Calculated properties

MACE-MPA-0 (machine-learned potential) gives a substitutional W impurity in fcc palladium (substituted fraction x = 1/27) a substitution energy of -1.11 eV. PBEsol predicts that the manganese molybdenum phosphide MnMoP2 [P63/mmc] has a density of states within about 0.4 eV of the Fermi level of 0.534 states/eV per atom, a spin polarisation near the Fermi level of -6.33 % and a largest spin moment on one atom of 1.486 μB. SevenNet-l3i5 (machine-learned potential) predicts that an Ir dopant on a Nb site in A15 Nb3Au (substituted fraction x = 1/24) has a substitution energy of -0.59 eV. BEEF-vdW predicts that N substituting for O (site 1 of 3) in Sr3Fe2O7 [I4/mmm] (1 in 28) (remark: doubtful: it includes the strain energy of another functional's geometry) has a substitution energy of 4.23 eV.